When tetragonal HfSiSe (hafnium silicon selenide) (space group P4/nmm) is calculated with the RPA on formation and cohesion (on r²SCAN's orbitals), the cohesive energy by the RPA is 5.43 eV per atom and the formation energy by the RPA is -1.03 eV per atom.

When the (111) surface of cubic lithium bismuthide is calculated with r2SCAN, the surface energy is 0.4 J/m2.

We ran r2SCAN on the (110) surface of AgZn2GaSe4 (space group I-42m) and found that its surface energy is 0.4 J/m2.

When rhombohedral ScKTe2 (space group R-3m) is calculated with HSE06, the theoretical band gap is 1.6 eV.

When tetragonal Ca4P2O (space group I4/mmm) is calculated with diffusion Monte Carlo on cohesion (with LDA's fixed nodes, against r²SCAN), the correction by diffusion Monte Carlo to the cohesive energy is -0.18 eV per atom.

We ran AMSET (on r²SCAN's bands) on orthorhombic GaZnAsS (space group Pmn21) (light: 450, lifetime: 1, gap: HSE06, bands: semilocal) and found that its mobility of electrons in the cell is 941.8 cm²/(V s) and its mobility of holes in the cell is 197.1 cm²/(V s).

We ran r2SCAN on monoclinic Y2O4 (space group C2/m) and found that its density is 5.20 g/cm³, its energy above competing phases is 1 meV/atom and its cohesive energy is 6.50 eV/atom.

When Li3WO4 (space group P-1) is calculated with HSE06, the theoretical least direct gap is 2.14 eV.

When Ca6NbO8 (space group Fm-3m) is calculated with r2SCAN, the largest atomic moment is 0.43 μB, the magnetisation is 0.00 T and the lead of parallel spins over the best other order is -1 meV per magnetic atom.

We ran r2SCAN on Y4Ni3Zn (space group Pmm2) and found that its shear modulus is 22 GPa and its Young's modulus is 60 GPa.

When tetragonal Nb2HfH4 (space group I41/a) is calculated with r2SCAN, the shear modulus is 62 GPa and the Young's modulus is 166 GPa.

We ran r2SCAN on trigonal Y3C2 (space group P-3m1) and found that its net magnetic moment is 0.0 μB/atom.